Computed values

[RPBE] Al3Ir (P63/mmc), Al vacancy (remark: the same calculation in r2SCAN missed its lab check on diffusion in compounds; the crystal distorts easily, so it may depend on the cell): migration barrier in the basal plane = 0.01 eV, activation energy for migration along [001] = 0.58 eV
[ωB97M-V//ωB97X-D3(BJ)] gaseous Mo(CO)5(PMe3), name: pentacarbonyl(trimethylphosphine)molybdenum (remark: not checked against measurements; far from the other functionals): adiabatic ionisation energy = 7.12 eV
[rev-vdW-DF2] reaction Si2H6* → 2 SiH3* on Si-terminated tetragonal MoSi2(112) precovered with 12.1 O per nm², supercell area of 1.24 nm² (remark: not checked against measurements; the surface itself rearranges; the layer has a lower arrangement that the search missed; may include a further rebuilding of the surface): energy of reaction with all species adsorbed separately = 0.11 eV
[DFT (r2SCAN)] amorphous In-Ga-Zn oxide (In:Ga:Zn = 2:1:1), In atom (bonded to 5 O and 1 H; to 5 O without the defect; 1.88 Å from the defect) at interstitial H (charge -1; as H on metal; nearest metals In at 1.8 Å, In at 1.9 Å, Ga at 2.8 Å, In at 3.4 Å and Ga at 3.5 Å) (remark: such values missed their lab check, which had only other elements; a learned potential made the glass; usually not the lowest form at this charge): ¹¹⁵In quadrupole coupling C_Q (eQV_zz/h) = 60 MHz, η (EFG) = 0.67